{"compound": "Rb2ZrCl2Br4", "space_group": "C2/m, No. 12", "method": "r²SCAN", "shortest distance from Br to its first shell of neighbours [Å]": 2.645, "longest distance from Br to its first shell of neighbours [Å]": 2.645}
{"compound": "Ag2HgCl2Br2", "space_group": "C2, No. 5", "method": "r²SCAN", "shortest distance from Br to its first shell of neighbours [Å]": 2.609, "longest distance from Br to its first shell of neighbours [Å]": 2.740}